Computed values

Formula & System & Theory & Remark & Energy relative to Ab Bc stacking at 2 V/nm [meV per unit cell] \\
\hline
parallel bilayer of BN midway between Ab Bc and Ab Ca stacking & stacking order: bottom → top, anions: uppercase, applied field: D/ε0 out of plane, positive direction: up, geometry: fixed & LDA & not checked against measurements & 5.55 \\